First-principles data

Crystal	Case	Functional	Final distance of the struck atom from its site [Å]
IGZO	O PKA, layered, Ga/Zn-ordered structure, axes b < a < c, bonded to 3 In and 1 Zn, 182-atom cell at 0 K, kicked along [-0.74 1 -0.52], 51° from pointing at a bonded neighbour, on a line that passes 0.7 Å from the Ga atom 3.8 Å ahead, one trajectory after a recoil of 17.2 eV	r2SCAN molecular dynamics	2.5